Calculated properties

compound & space group & case & method & result \\
\hline
Co5CuTi6 & Cmmm & +2% biaxial strain in the (100) plane & DFT (PBEsol) & longest distance from Ti to its first shell of neighbours 2.637 Å; strain normal to the (100) plane -2.193 % \\
Cr2TiTe2Se2 & Cm, #8 & -1.5% uniaxial strain along [100] & DFT (PBEsol) & longest distance from Ti to its first shell of neighbours 2.778 Å; mean transverse strain 0.333 % \\
Ti2V2CN3 & Cmmm, #65 & +3.6% uniaxial strain along [001] & DFT (r2SCAN) & longest distance from Ti to its first shell of neighbours 2.126 Å; mean transverse strain -0.764 % \\
Ti3NbAl8 & Cm & +2% uniaxial strain along [010] & DFT (r2SCAN) & longest distance from Ti to its first shell of neighbours 3.008 Å; mean transverse strain -0.498 % \\
Ti2NbCo3 & Amm2, #38 & - & DFT (PBEsol) & longest distance from Ti to its first shell of neighbours 2.877 Å \\
Cu3AgTiTe4 & I222, #23 & -1.6% biaxial strain in the (001) plane & DFT (r2SCAN) & longest distance from Ti to its first shell of neighbours 3.067 Å; strain normal to the (001) plane 1.686 % \\
ordered Hf0.75Ti0.25O2 & Pmmm, #47 & at 1.5 GPa & DFT (r2SCAN) & longest distance from Ti to its first shell of neighbours 2.132 Å; change in volume -0.538 % \\
ordered Zr0.5Ti2.5S4 & Cmmm, #65 & +3% uniaxial strain along [001] & DFT (r2SCAN) & longest distance from Ti to its first shell of neighbours 2.515 Å; mean transverse strain -0.813 % \\
TiW2Al6 & C222, #21 & at 6 GPa & DFT (r2SCAN) & longest distance from Ti to its first shell of neighbours 2.799 Å; change in volume -3.751 % \\
brookite (TiO2) & - & - & DFT (r2SCAN) & longest distance from Ti to its first shell of neighbours 2.053 Å \\
ordered Zr0.75Ti0.25Se2 & Cmmm, #65 & +1.5% uniaxial strain along [010] & hybrid DFT (HSE06) & longest distance from Ti to its first shell of neighbours 2.722 Å; mean transverse strain -0.243 % \\
Ti3Al7 & C2/m, #12 & -2.4% biaxial strain in the (001) plane & DFT (r2SCAN) & longest distance from Ti to its first shell of neighbours 2.882 Å; strain normal to the (001) plane 1.410 % \\
Ti2TaMoCo12 & Fmm2 & - & DFT (PBEsol) & longest distance from Ti to its first shell of neighbours 2.581 Å \\
TiOCl & Pmmn, #59 & -2.25% uniaxial strain along [010] & r2SCAN+D3(BJ) & longest distance from Ti to its first shell of neighbours 2.096 Å \\
Ti2W3Ni & C2, #5 & at 6 GPa & DFT (r2SCAN) & longest distance from Ti to its first shell of neighbours 2.997 Å; change in volume -2.660 % \\
TiNbMo14 & Cmmm, #65 & +1.5% uniaxial strain along [001] & DFT (r2SCAN) & longest distance from Ti to its first shell of neighbours 2.796 Å; mean transverse strain -0.467 % \\
TiSn3SSe7 & Pm, #6 & -1.6% biaxial strain in the (001) plane & r2SCAN+D3(BJ) & longest distance from Ti to its first shell of neighbours 2.655 Å; strain normal to the (001) plane 1.714 % \\
TiCoRhSi & Cmmm & +2% biaxial strain in the (001) plane & DFT (r2SCAN) & longest distance from Ti to its first shell of neighbours 2.840 Å; strain normal to the (001) plane -1.179 % \\
TiWO5 & Amm2 & -3% biaxial strain in the (010) plane & DFT (r2SCAN) & longest distance from Ti to its first shell of neighbours 2.000 Å; strain normal to the (010) plane 1.615 % \\
C5H5Cl3Ti & P2_1/m, #11 & at 2 GPa & r2SCAN+D3(BJ) & longest distance from Ti to its first shell of neighbours 2.336 Å; change in volume -11.46 % \\
inverse spinel Mg2TiO4 & Imma, #74 & +1.5% biaxial strain in the (001) plane & DFT (PBEsol) & longest distance from Ti to its first shell of neighbours 2.013 Å; strain normal to the (001) plane -1.761 % \\
Ti3Co7 & C2/m, #12 & at 10 GPa & DFT (r2SCAN) & longest distance from Ti to its first shell of neighbours 2.784 Å; change in volume -4.023 % \\
TiAlO3 & Pnma, #62 & -3% uniaxial strain along [010] & DFT (r2SCAN) & longest distance from Ti to its first shell of neighbours 2.314 Å; mean transverse strain 0.885 % \\
Ti2Cu3Ag3 & Pmm2, #25 & +1.2% biaxial strain in the (001) plane & DFT (r2SCAN) & longest distance from Ti to its first shell of neighbours 2.886 Å; strain normal to the (001) plane -1.051 % \\